Relaxed structures from a DFT study of aniline adsorbed on zinc-blende ZnS(110), with one H2S for each top Zn, a third of them split into SH and H

They can include metastable forms and reference structures, such as a clean host or a free molecule. Learned potentials proposed many of the starting structures, and made any amorphous part.

A slab (C6H19NS36Zn30), relaxed in r2SCAN+rVV10 with the first 24 atoms held:
92
Lattice="11.3905 0 0 0 10.7391 0 0 0 31" pbc="T T F"
S 1.895 3.932 5.009
S 5.694 3.935 5.002
S 9.492 3.94 5
S 1.895 9.301 5.009
S 5.688 9.309 5
S 9.487 9.304 5.002
Zn 0.001 4.998 5.58
Zn 3.793 4.993 5.576
Zn 7.592 4.996 5.572
Zn 3.789 10.368 5.58
Zn 7.589 10.366 5.572
Zn 11.387 10.363 5.576
Zn 5.689 2.686 6.943
Zn 9.492 2.686 6.937
Zn 5.689 8.055 6.937
Zn 9.491 8.056 6.943
Zn 1.89 2.691 6.958
Zn 1.901 8.06 6.958
S 3.791 1.343 7.074
S 7.591 1.341 7.067
S 11.386 1.336 7.069
S -0.001 6.712 7.073
S 3.794 6.706 7.069
S 7.59 6.71 7.067
S 1.891 3.998 8.927
S 5.705 4.01 8.91
S 9.489 3.992 8.921
S 1.882 9.39 8.905
S 5.687 9.367 8.912
S 9.482 9.366 8.924
Zn 3.788 5.342 8.973
Zn 7.612 5.363 8.974
Zn 11.382 5.351 8.982
Zn 3.799 10.725 8.983
Zn 7.585 10.722 8.975
Zn 11.36 10.736 8.98
Zn 1.894 7.98 10.733
S 11.378 1.358 10.849
Zn 5.684 2.634 10.768
S 3.796 6.692 10.846
S 7.596 6.716 10.848
S 3.778 1.348 10.856
S 7.588 1.317 10.873
Zn 1.889 2.744 10.895
Zn 9.463 2.72 10.878
S 11.378 6.673 10.884
Zn 5.683 8.081 10.857
Zn 9.511 8.078 10.869
S 5.598 4.171 12.611
S 1.956 9.505 12.563
Zn 7.645 10.535 12.639
Zn 11.321 5.18 12.688
Zn 7.685 5.331 12.692
Zn 11.285 10.703 12.676
Zn 4.001 0.072 12.782
Zn 3.527 5.492 12.836
S 5.724 9.304 12.796
S 9.544 9.267 12.843
S 1.844 3.937 12.852
S 9.423 3.889 12.861
H 2.085 8.626 13.593
H 5.552 3.359 13.689
H 0.704 2.435 13.999
H 6.747 7.698 14.017
H 8.163 2.269 14.178
H 10.671 7.639 14.184
H 4.258 7.811 14.177
H 6.365 1.443 14.613
S 7.55 6.762 14.623
S 7.689 1.102 14.702
S 3.939 1.332 14.695
S 0.152 1.35 14.652
S 11.213 6.518 14.744
S 3.473 6.829 14.672
H 1.119 6.952 14.661
H 1.405 0.924 14.967
H 6.516 6.163 15.263
H 4.352 0.337 15.502
H 3.834 3.474 16.27
H 6.114 2.797 16.405
C 6.337 3.771 16.825
H 3.311 4.989 16.777
H 8.449 3.442 16.877
N 3.967 4.237 16.919
C 7.646 4.133 17.11
C 5.272 4.634 17.122
C 7.931 5.36 17.702
C 5.568 5.881 17.695
H 8.952 5.639 17.929
H 4.758 6.564 17.922
C 6.879 6.224 17.992
H 7.082 7.188 18.445

A slab (C6H19NS36Zn30), relaxed in r2SCAN+rVV10 with the first 24 atoms held:
92
Lattice="11.3905 0 0 0 10.7391 0 0 0 31" pbc="T T F"
S 1.895 3.932 5.009
S 5.694 3.935 5.002
S 9.492 3.94 5
S 1.895 9.301 5.009
S 5.688 9.309 5
S 9.487 9.304 5.002
Zn 0.001 4.998 5.58
Zn 3.793 4.993 5.576
Zn 7.592 4.996 5.572
Zn 3.789 10.368 5.58
Zn 7.589 10.366 5.572
Zn 11.387 10.363 5.576
Zn 5.689 2.686 6.943
Zn 9.492 2.686 6.937
Zn 5.689 8.055 6.937
Zn 9.491 8.056 6.943
Zn 1.89 2.691 6.958
Zn 1.901 8.06 6.958
S 3.791 1.343 7.074
S 7.591 1.341 7.067
S 11.386 1.336 7.069
S -0.001 6.712 7.073
S 3.794 6.706 7.069
S 7.59 6.71 7.067
S 1.892 4.002 8.923
S 5.707 4.018 8.899
S 9.489 3.994 8.921
S 1.877 9.38 8.914
S 5.688 9.364 8.91
S 9.487 9.362 8.929
Zn 3.786 5.348 8.977
Zn 7.617 5.37 8.975
Zn 11.381 5.355 8.983
Zn 3.795 10.711 8.971
Zn 7.59 10.715 8.972
Zn 11.361 10.738 8.984
Zn 5.687 2.61 10.726
Zn 1.892 7.968 10.745
S 3.778 1.336 10.832
S 11.38 1.362 10.849
S 7.596 6.743 10.84
S 7.594 1.308 10.87
Zn 1.895 2.744 10.892
Zn 9.463 2.718 10.877
S 3.801 6.693 10.859
S 11.372 6.673 10.891
Zn 5.678 8.098 10.867
Zn 9.52 8.101 10.894
S 5.606 4.139 12.559
Zn 7.674 5.332 12.644
S 1.97 9.505 12.574
Zn 11.336 5.126 12.658
Zn 7.648 10.559 12.662
Zn 11.31 10.734 12.695
Zn 4.01 0.11 12.789
Zn 3.519 5.419 12.802
S 5.728 9.321 12.811
S 1.842 3.894 12.857
S 9.402 3.899 12.854
S 9.557 9.297 12.875
H 5.548 3.314 13.625
H 2.024 8.694 13.654
H 6.851 7.8 13.986
H 4.232 7.741 14.131
H 8.136 2.308 14.175
H 10.826 7.639 14.165
H 1.645 1.404 14.636
S 3.904 1.442 14.634
S 7.394 6.714 14.643
H 1.219 6.809 14.635
S 7.662 1.154 14.732
S 0.258 1.33 14.669
H 6.331 1.49 14.671
S 11.283 6.479 14.714
S 3.636 6.679 14.717
H 6.141 6.269 14.94
H 0.256 0.286 15.53
H 4.074 0.392 15.476
H 1.634 8.067 16.495
H 3.92 8.594 16.695
H 10.689 8.642 17.049
C 1.405 9.001 16.994
N 3.763 9.553 16.975
C 0.095 9.327 17.32
C 2.456 9.857 17.341
H 4.479 9.903 17.592
C 2.16 0.314 18.006
C 11.196 10.508 17.996
H 10.174 0.02 18.25
C 0.849 0.626 18.334
H 2.964 0.996 18.261
H 0.641 1.554 18.852

A slab (C6H19NS36Zn30), relaxed in r2SCAN+rVV10 with the first 24 atoms held:
92
Lattice="11.3905 0 0 0 10.7391 0 0 0 31" pbc="T T F"
S 1.895 3.932 5.009
S 5.694 3.935 5.002
S 9.492 3.94 5
S 1.895 9.301 5.009
S 5.688 9.309 5
S 9.487 9.304 5.002
Zn 0.001 4.998 5.58
Zn 3.793 4.993 5.576
Zn 7.592 4.996 5.572
Zn 3.789 10.368 5.58
Zn 7.589 10.366 5.572
Zn 11.387 10.363 5.576
Zn 5.689 2.686 6.943
Zn 9.492 2.686 6.937
Zn 5.689 8.055 6.937
Zn 9.491 8.056 6.943
Zn 1.89 2.691 6.958
Zn 1.901 8.06 6.958
S 3.791 1.343 7.074
S 7.591 1.341 7.067
S 11.386 1.336 7.069
S -0.001 6.712 7.073
S 3.794 6.706 7.069
S 7.59 6.71 7.067
S 1.899 4.007 8.919
S 5.707 4.019 8.899
S 9.493 4.003 8.915
S 1.886 9.372 8.934
S 5.696 9.361 8.916
S 9.491 9.357 8.926
Zn 0 5.359 8.982
Zn 3.791 5.359 8.986
Zn 7.614 5.37 8.975
Zn 3.802 10.707 8.973
Zn 7.597 10.713 8.972
Zn 11.368 10.725 8.975
Zn 5.703 2.6 10.719
S 3.794 1.327 10.838
S 11.379 1.361 10.828
S 7.599 6.733 10.846
Zn 1.902 7.995 10.804
S 7.61 1.301 10.872
Zn 1.906 2.715 10.859
Zn 9.469 2.72 10.861
S 3.807 6.706 10.872
S 11.387 6.685 10.885
Zn 5.69 8.107 10.885
Zn 9.516 8.095 10.891
S 5.65 4.116 12.551
Zn 11.369 5.144 12.634
S 1.962 9.562 12.629
Zn 11.277 0.004 12.684
Zn 7.699 5.334 12.664
Zn 7.662 10.555 12.679
Zn 4.03 0.131 12.82
S 1.883 3.904 12.81
S 9.445 3.91 12.838
Zn 3.604 5.404 12.796
S 5.735 9.324 12.832
S 9.558 9.271 12.871
H 5.534 3.279 13.61
H 1.981 8.885 13.801
H 0.81 2.402 14.002
H 6.921 7.791 14.008
H 8.245 2.303 14.166
H 4.207 7.693 14.205
H 10.988 7.657 14.152
S 11.332 1.493 14.57
H 6.405 1.561 14.613
H 1.365 6.747 14.595
S 7.718 1.175 14.725
S 4.026 1.46 14.671
S 0.016 6.485 14.701
S 7.427 6.691 14.66
S 3.717 6.563 14.757
H 6.152 6.278 14.937
H 0.917 0.894 15.29
H 4.538 0.496 15.457
N 2.077 9.04 16.326
H 1.799 8.071 16.376
H 3.063 9.133 16.519
H 10.854 8.789 16.668
C 1.254 9.933 17.01
C 11.266 9.702 17.085
C 1.771 0.377 17.548
H 2.836 0.572 17.489
H 9.366 10.444 17.722
C 10.432 10.637 17.679
C 0.925 1.306 18.141
C 10.947 1.078 18.209
H 1.345 2.218 18.547
H 10.29 1.807 18.664

A slab (C6H19NS36Zn30), relaxed in r2SCAN+rVV10 with the first 24 atoms held:
92
Lattice="11.3905 0 0 0 10.7391 0 0 0 31" pbc="T T F"
S 1.895 3.932 5.009
S 5.694 3.935 5.002
S 9.492 3.94 5
S 1.895 9.301 5.009
S 5.688 9.309 5
S 9.487 9.304 5.002
Zn 0.001 4.998 5.58
Zn 3.793 4.993 5.576
Zn 7.592 4.996 5.572
Zn 3.789 10.368 5.58
Zn 7.589 10.366 5.572
Zn 11.387 10.363 5.576
Zn 5.689 2.686 6.943
Zn 9.492 2.686 6.937
Zn 5.689 8.055 6.937
Zn 9.491 8.056 6.943
Zn 1.89 2.691 6.958
Zn 1.901 8.06 6.958
S 3.791 1.343 7.074
S 7.591 1.341 7.067
S 11.386 1.336 7.069
S -0.001 6.712 7.073
S 3.794 6.706 7.069
S 7.59 6.71 7.067
S 1.895 4.006 8.919
S 5.709 4.018 8.897
S 9.491 3.997 8.923
S 1.882 9.378 8.922
S 5.693 9.361 8.916
S 9.486 9.362 8.925
Zn 3.792 5.351 8.979
Zn 7.617 5.371 8.977
Zn 11.384 5.357 8.982
Zn 3.801 10.71 8.972
Zn 7.591 10.718 8.976
Zn 11.363 10.731 8.979
Zn 5.694 2.608 10.724
S 3.787 1.331 10.835
S 11.375 1.362 10.839
Zn 1.903 7.982 10.771
S 7.6 1.306 10.878
Zn 1.898 2.721 10.866
Zn 9.462 2.722 10.878
S 3.804 6.696 10.863
S 7.602 6.733 10.85
S 11.377 6.691 10.881
Zn 5.687 8.098 10.88
Zn 9.512 8.107 10.892
S 5.631 4.13 12.552
Zn 11.335 5.169 12.645
S 1.986 9.537 12.59
Zn 7.689 5.329 12.668
Zn 7.651 10.562 12.687
Zn 11.311 10.729 12.68
Zn 4.048 0.128 12.818
S 1.842 3.919 12.813
Zn 3.574 5.405 12.795
S 5.737 9.311 12.828
S 9.433 3.902 12.861
S 9.562 9.293 12.87
H 5.52 3.287 13.608
H 1.99 8.807 13.725
H 0.791 2.429 14.022
H 6.883 7.79 14.008
H 8.156 2.293 14.192
H 4.211 7.705 14.189
H 10.905 7.682 14.152
S 4.015 1.547 14.59
H 6.328 1.514 14.639
H 1.291 6.803 14.609
S 7.658 1.152 14.744
S 0.225 1.343 14.668
S 11.342 6.521 14.715
S 3.672 6.596 14.741
S 7.416 6.7 14.661
H 1.463 0.881 14.978
H 6.157 6.264 14.958
H 4.363 0.626 15.511
H 2.233 8.161 16.245
N 1.895 9.098 16.426
H 4.503 8.677 16.658
H 0.955 9.093 16.794
C 2.793 9.891 17.141
C 4.159 9.579 17.154
C 2.361 0.31 17.793
H 1.305 0.562 17.791
H 6.115 10.156 17.795
C 5.062 10.416 17.796
C 4.63 0.836 18.432
C 3.273 1.14 18.428
H 5.338 1.488 18.926
H 2.918 2.037 18.921

A slab (C6H19NS36Zn30), relaxed in r2SCAN+rVV10 with the first 24 atoms held:
92
Lattice="11.3905 0 0 0 10.7391 0 0 0 31" pbc="T T F"
S 1.895 3.932 5.009
S 5.694 3.935 5.002
S 9.492 3.94 5
S 1.895 9.301 5.009
S 5.688 9.309 5
S 9.487 9.304 5.002
Zn 0.001 4.998 5.58
Zn 3.793 4.993 5.576
Zn 7.592 4.996 5.572
Zn 3.789 10.368 5.58
Zn 7.589 10.366 5.572
Zn 11.387 10.363 5.576
Zn 5.689 2.686 6.943
Zn 9.492 2.686 6.937
Zn 5.689 8.055 6.937
Zn 9.491 8.056 6.943
Zn 1.89 2.691 6.958
Zn 1.901 8.06 6.958
S 3.791 1.343 7.074
S 7.591 1.341 7.067
S 11.386 1.336 7.069
S -0.001 6.712 7.073
S 3.794 6.706 7.069
S 7.59 6.71 7.067
S 1.889 4.003 8.923
S 5.71 4.017 8.9
S 9.49 3.99 8.928
S 1.878 9.39 8.895
S 5.692 9.364 8.913
S 9.487 9.362 8.933
Zn 11.357 0.004 8.987
Zn 3.789 5.34 8.973
Zn 7.62 5.369 8.979
Zn 11.376 5.356 8.988
Zn 3.801 10.715 8.972
Zn 7.593 10.72 8.975
Zn 5.686 2.622 10.738
Zn 1.891 7.956 10.697
S 3.778 1.342 10.836
S 3.799 6.686 10.849
S 7.597 1.325 10.867
S 11.386 1.36 10.859
Zn 9.476 2.726 10.894
Zn 1.892 2.754 10.894
S 7.608 6.725 10.857
S 11.37 6.671 10.899
Zn 5.684 8.075 10.857
Zn 9.519 8.107 10.906
S 1.966 9.468 12.527
S 5.601 4.159 12.567
Zn 7.632 10.567 12.648
Zn 3.997 0.049 12.747
Zn 11.353 5.176 12.719
Zn 7.686 5.321 12.679
Zn 11.301 10.718 12.701
Zn 3.509 5.467 12.831
S 5.732 9.302 12.797
S 1.851 3.909 12.862
S 9.435 3.894 12.888
S 9.537 9.313 12.881
H 2.081 8.572 13.536
H 5.53 3.339 13.635
H 6.889 7.789 14.012
H 4.261 7.765 14.134
H 7.985 2.322 14.159
H 10.808 7.707 14.182
H 1.408 1.306 14.298
N 0.405 1.102 14.382
H 11.329 2.009 14.36
S 3.885 1.393 14.608
H 6.168 1.48 14.553
S 7.504 1.169 14.7
S 3.595 6.745 14.72
S 7.388 6.692 14.675
S 11.231 6.545 14.754
H 1.165 6.885 14.78
H 6.117 6.284 14.95
H 1.8 9.811 15.405
H 4.185 0.422 15.491
C 0.146 0.428 15.623
H 2.354 3.05 15.913
C 0.945 10.093 16.007
H 9.884 1.688 16.141
C 10.47 0.821 16.42
S 1.378 3.87 16.351
C 0.65 9.396 17.172
H 1.274 8.558 17.458
C 10.175 0.114 17.578
H 1.454 3.408 17.61
C 10.954 9.765 17.955
H 9.335 0.422 18.189
H 10.721 9.214 18.857

A slab (C6H19NS36Zn30), relaxed in r2SCAN+rVV10 with the first 24 atoms held:
92
Lattice="11.3905 0 0 0 10.7391 0 0 0 31" pbc="T T F"
S 1.895 3.932 5.009
S 5.694 3.935 5.002
S 9.492 3.94 5
S 1.895 9.301 5.009
S 5.688 9.309 5
S 9.487 9.304 5.002
Zn 0.001 4.998 5.58
Zn 3.793 4.993 5.576
Zn 7.592 4.996 5.572
Zn 3.789 10.368 5.58
Zn 7.589 10.366 5.572
Zn 11.387 10.363 5.576
Zn 5.689 2.686 6.943
Zn 9.492 2.686 6.937
Zn 5.689 8.055 6.937
Zn 9.491 8.056 6.943
Zn 1.89 2.691 6.958
Zn 1.901 8.06 6.958
S 3.791 1.343 7.074
S 7.591 1.341 7.067
S 11.386 1.336 7.069
S -0.001 6.712 7.073
S 3.794 6.706 7.069
S 7.59 6.71 7.067
S 1.891 4.003 8.928
S 5.71 4.019 8.899
S 9.496 3.996 8.921
S 1.88 9.382 8.909
S 5.691 9.363 8.91
S 9.493 9.359 8.936
Zn 11.363 -0.001 8.983
Zn 3.789 5.344 8.974
Zn 7.623 5.37 8.976
Zn 11.382 5.364 8.992
Zn 3.8 10.711 8.971
Zn 7.596 10.71 8.967
Zn 5.693 2.606 10.725
Zn 1.894 7.958 10.728
S 3.783 1.332 10.838
S 7.604 1.318 10.847
S -0.001 1.363 10.849
S 7.614 6.74 10.842
Zn 1.903 2.749 10.899
Zn 9.474 2.726 10.879
S 3.806 6.691 10.852
S 11.371 6.675 10.91
Zn 5.692 8.085 10.861
Zn 9.52 8.119 10.922
S 5.616 4.148 12.547
Zn 7.688 5.318 12.642
S 1.975 9.488 12.558
Zn 11.352 5.129 12.687
Zn 7.65 10.613 12.682
Zn 11.314 10.729 12.685
Zn 4.023 0.057 12.762
Zn 3.53 5.434 12.803
S 5.756 9.306 12.8
S 1.861 3.89 12.872
S 9.421 3.89 12.866
S 9.545 9.33 12.904
H 2.055 8.648 13.615
H 5.594 3.386 13.661
H 7.845 2.144 13.956
H 6.938 7.797 13.976
H 10.798 7.647 14.189
H 4.29 7.722 14.181
N 7.448 1.251 14.257
H 6.428 1.374 14.333
H 1.736 1.284 14.644
S 3.954 1.37 14.636
S 7.399 6.686 14.644
S 0.347 1.335 14.66
S 3.619 6.681 14.722
H 1.2 6.862 14.71
S 11.272 6.499 14.751
H 6.117 6.29 14.881
H 0.234 0.303 15.519
H 4.282 0.382 15.491
C 7.984 0.889 15.539
H 6.951 9.749 15.572
H 9.123 2.693 15.752
C 7.629 10.407 16.105
C 8.857 1.743 16.204
H 4.878 4.48 16.17
S 5.893 3.658 16.502
H 6.57 4.654 17.1
C 8.157 10.042 17.335
C 9.384 1.368 17.434
H 7.883 9.088 17.769
H 10.068 2.035 17.945
C 9.038 0.148 18.002
H 9.45 10.598 18.961

A slab (C6H19NS36Zn30), relaxed in r2SCAN+rVV10 with the first 24 atoms held:
92
Lattice="11.3905 0 0 0 10.7391 0 0 0 31" pbc="T T F"
S 1.895 3.932 5.009
S 5.694 3.935 5.002
S 9.492 3.94 5
S 1.895 9.301 5.009
S 5.688 9.309 5
S 9.487 9.304 5.002
Zn 0.001 4.998 5.58
Zn 3.793 4.993 5.576
Zn 7.592 4.996 5.572
Zn 3.789 10.368 5.58
Zn 7.589 10.366 5.572
Zn 11.387 10.363 5.576
Zn 5.689 2.686 6.943
Zn 9.492 2.686 6.937
Zn 5.689 8.055 6.937
Zn 9.491 8.056 6.943
Zn 1.89 2.691 6.958
Zn 1.901 8.06 6.958
S 3.791 1.343 7.074
S 7.591 1.341 7.067
S 11.386 1.336 7.069
S -0.001 6.712 7.073
S 3.794 6.706 7.069
S 7.59 6.71 7.067
S 1.888 4.003 8.928
S 5.708 4.019 8.902
S 9.495 3.995 8.922
S 1.879 9.382 8.91
S 5.69 9.363 8.908
S 9.492 9.359 8.938
Zn 11.361 0 8.984
Zn 3.786 5.343 8.974
Zn 7.622 5.368 8.976
Zn 11.379 5.364 8.994
Zn 3.799 10.714 8.972
Zn 7.594 10.712 8.967
Zn 5.692 2.619 10.739
Zn 1.889 7.952 10.725
S 3.782 1.34 10.838
S 7.6 1.325 10.844
S 7.612 6.736 10.842
S 11.387 1.363 10.852
Zn 9.473 2.73 10.884
Zn 1.898 2.754 10.903
S 3.8 6.685 10.854
S 11.366 6.669 10.915
Zn 5.686 8.075 10.851
Zn 9.516 8.116 10.921
S 5.618 4.164 12.566
S 1.959 9.48 12.556
Zn 4 0.04 12.739
Zn 11.35 5.127 12.703
Zn 7.696 5.334 12.659
Zn 7.64 10.606 12.663
Zn 11.301 10.725 12.682
Zn 3.521 5.447 12.825
S 5.745 9.306 12.783
S 1.862 3.888 12.879
S 9.417 3.886 12.877
S 9.532 9.328 12.904
H 2.066 8.636 13.609
H 5.601 3.413 13.686
H 7.846 2.13 13.965
H 6.893 7.796 13.967
N 7.405 1.25 14.242
H 10.807 7.642 14.201
H 4.28 7.738 14.157
H 6.386 1.388 14.263
H 1.712 1.279 14.649
S 3.921 1.324 14.642
S 7.462 6.736 14.634
S 0.324 1.319 14.669
S 3.603 6.714 14.721
H 1.215 6.86 14.706
S 11.284 6.497 14.761
H 6.242 6.256 14.985
H 0.224 0.274 15.513
H 4.215 0.314 15.482
C 7.861 0.847 15.539
H 6.642 9.82 15.552
H 9.168 2.53 15.78
H 4.813 3.299 16.113
C 7.367 10.412 16.101
C 8.8 1.611 16.224
S 5.822 3.993 16.677
H 6.521 2.87 16.919
C 7.82 10.003 17.347
C 9.256 1.188 17.468
H 7.436 9.086 17.778
C 8.768 0.016 18.033
H 9.992 1.783 17.995
H 9.123 10.428 19.002
